DFT results

Within HSE06 hybrid DFT, cubic Rb$_4$(N$_3$)$_3$I in Im$\bar{3}$ is found to have a computed E$_g$^dir of 5.47 eV.
K2NiF4-type Ba$_2$ZrS$_4$ was studied in DD-r2SCANH with spin-orbit coupling, where its DD-r2SCANH minimum direct gap minus fundamental gap equals 0.13 eV.